{"compound": "VAu2CuTe4", "space_group": "P-42m", "method": "r²SCAN", "elastic shear modulus [GPa]": 16, "tensile modulus [GPa]": 42}
{"compound": "OsW2N", "space_group": "P63/mmc", "method": "r²SCAN", "elastic shear modulus [GPa]": 224, "tensile modulus [GPa]": 564}
{"compound": "Sn2InSbO8", "space_group": "C2/c", "method": "r²SCAN", "elastic shear modulus [GPa]": 85, "tensile modulus [GPa]": 221}
{"compound": "In2Cs2TeS3", "space_group": "Cm", "method": "r2SCAN+rVV10", "elastic shear modulus [GPa]": 6, "tensile modulus [GPa]": 17}
{"compound": "La6AuIn2", "space_group": "P-62m", "method": "PBEsol", "elastic shear modulus [GPa]": 17, "tensile modulus [GPa]": 45}
{"compound": "Cd3Ag", "space_group": "Pmmn", "method": "r²SCAN", "elastic shear modulus [GPa]": 28, "tensile modulus [GPa]": 75}
{"compound": "GaCoV6", "space_group": "P4/mmm", "method": "r²SCAN", "elastic shear modulus [GPa]": 68, "tensile modulus [GPa]": 173}
{"compound": "NaGeB3", "space_group": "R-3m", "method": "r²SCAN", "elastic shear modulus [GPa]": 62, "tensile modulus [GPa]": 155}